dissociative electron attachment to gas-phase Al(SiH3) giving Al⁻ + SiH3 by PBE0-D3(BJ)//ωB97X-D3(BJ) (remark: not checked against measurements) -> thermodynamic threshold energy at 0 K 1.85 eV
the gas-phase ion-pair formation e⁻ + Rh(C5Me5)(CO)2 → Rh(C5Me5)(CO)⁻ + CO⁺ + e⁻ by PBE0-D3(BJ)//ωB97X-D3(BJ) (remark: not checked against measurements) -> thermodynamic threshold energy at 0 K 15.15 eV
gas-phase dissociative electron attachment e⁻ + TiCl3(acac) → TiCl2(acac)⁻ + Cl, acac: acetylacetonato by B2GP-PLYP-D3(BJ)//ωB97X-D3(BJ) (remark: not checked against measurements; a ground state's spin is unsure) -> thermodynamic threshold energy at 0 K 1.88 eV
the gas-phase dissociative ionization e⁻ + SiCl(NCO) → Si(NCO) + Cl⁺ + 2 e⁻ by B2GP-PLYP-D3(BJ)//ωB97X-D3(BJ) (remark: not checked against measurements) -> thermodynamic threshold energy at 0 K 17.27 eV
gas-phase EI fragmentation pathway YCl2(NCO) + e⁻ → [YCl2]⁺ + NCO + 2e⁻ by ωB97M-V//ωB97X-D3(BJ) (remark: not checked against measurements) -> thermodynamic threshold energy at 0 K 11.89 eV
dissociative electron attachment to gas-phase GeH(OH)3 forming OH⁻ and GeH(OH)2 by r2SCAN-D4//ωB97X-D3(BJ) (remark: not checked against measurements) -> thermodynamic threshold energy at 0 K 2.68 eV
gas-phase dissociative ionization e⁻ + ReO3(OMe) → ReO2(OMe)⁺ + O + 2 e⁻ by B2GP-PLYP-D3(BJ)//ωB97X-D3(BJ) (remark: not checked against measurements) -> thermodynamic threshold energy at 0 K 14.96 eV
the gas-phase ion-pair formation e⁻ + SeF → Se⁺ + F⁻ + e⁻ by ωB97M-V//ωB97X-D3(BJ) (remark: not checked against measurements) -> thermodynamic threshold energy at 0 K 9.81 eV
gas-phase EI fragmentation pathway SnF2(NH2)2 + e⁻ → [SnF2(NH2)]⁺ + NH2 + 2e⁻ by ωB97M-V//ωB97X-D3(BJ) (remark: not checked against measurements; a structure keeps a stray imaginary mode) -> thermodynamic threshold energy at 0 K 11.87 eV
the gas-phase dissociative electron attachment e⁻ + Ga(OAc)3 → Ga(OAc)2 + OAc⁻ by PBE0-D3(BJ)//ωB97X-D3(BJ) (remark: not checked against measurements) -> thermodynamic threshold energy at 0 K 1.34 eV
the gas-phase dissociative electron attachment e⁻ + SnH(OMe) → SnH⁻ + OCH3 by CCSD(T)//ωB97X-D3(BJ) (remark: not checked against measurements) -> thermodynamic threshold energy at 0 K 2.17 eV
the gas-phase dissociative electron attachment e⁻ + CF3Br → CF3⁻ + Br by B2GP-PLYP-D3(BJ)//ωB97X-D3(BJ) (remark: not checked against measurements) -> thermodynamic threshold energy at 0 K 1.19 eV
the gas-phase dissociative ionization e⁻ + SH(NMe2) → S(NMe2) + H⁺ + 2 e⁻ by PBE0-D3(BJ)//ωB97X-D3(BJ) (remark: not checked against measurements) -> thermodynamic threshold energy at 0 K 16.42 eV
F⁻ formation from gaseous CrF4 by electron-induced ion-pair dissociation, leaving CrF3⁺ by ωB97M-V//ωB97X-D3(BJ) (remark: not checked against measurements) -> thermodynamic threshold energy at 0 K 11.81 eV
gas-phase reaction e + SnF4 → SnF3 + F⁺ + 2e by CCSD(T)//ωB97X-D3(BJ) (remark: not checked against measurements) -> thermodynamic threshold energy at 0 K 22.00 eV
gas-phase dissociative electron attachment e⁻ + Ge(iPr)Cl3 → GeCl3 + iPr⁻ by B2GP-PLYP-D3(BJ)//ωB97X-D3(BJ) (remark: not checked against measurements) -> thermodynamic threshold energy at 0 K 3.54 eV
dissociative electron attachment to gas-phase POBr2 yielding Br⁻ and POBr by B2GP-PLYP-D3(BJ)//ωB97X-D3(BJ) (remark: not checked against measurements) -> thermodynamic threshold energy at 0 K -2.17 eV
gas-phase dissociative ionization e⁻ + SiMe3(CH2tBu) → SiMe2(CH2tBu) + CH3⁺ + 2 e⁻ by B2GP-PLYP-D3(BJ)//ωB97X-D3(BJ) (remark: not checked against measurements) -> thermodynamic threshold energy at 0 K 13.56 eV
Cl-atom loss on electron ionization of gaseous HfCl2(OH)2 (products: HfCl(OH)2⁺ + Cl + 2 e⁻) by ωB97M-V//ωB97X-D3(BJ) (remark: not checked against measurements) -> thermodynamic threshold energy at 0 K 12.21 eV
gas-phase dissociative electron attachment e⁻ + SiF3(OiPr) → SiF3⁻ + OiPr by PBE0-D3(BJ)//ωB97X-D3(BJ) (remark: not checked against measurements) -> thermodynamic threshold energy at 0 K 2.90 eV
gas-phase ion-pair formation e⁻ + CuCl(CNMe) → CuCl⁻ + CNMe⁺ + e⁻, CNMe: methyl isocyanide by ωB97M-V//ωB97X-D3(BJ) (remark: not checked against measurements) -> thermodynamic threshold energy at 0 K 12.28 eV
the gas-phase dissociative electron attachment e⁻ + FeCpH(CO) → FeCpH⁻ + CO by ωB97M-V//ωB97X-D3(BJ) (remark: not checked against measurements; far from the other functionals) -> thermodynamic threshold energy at 0 K -0.13 eV
the gas-phase dissociative ionization e⁻ + W(CO)5(N2) → W(CO)4(N2) + CO⁺ + 2 e⁻ by ωB97M-V//ωB97X-D3(BJ) (remark: not checked against measurements) -> thermodynamic threshold energy at 0 K 16.05 eV
the gas-phase dissociative electron attachment e⁻ + SiMe2(OSiMe3) → SiMe2 + OSiMe3⁻ by B2GP-PLYP-D3(BJ)//ωB97X-D3(BJ) (remark: not checked against measurements) -> thermodynamic threshold energy at 0 K 1.73 eV